First-principles data

PBE linear response predicts that MnNi6AlH (space group F-43m) (transition: Curie) has a paramagnetic Curie temperature θp from linear-response theory of 542 K.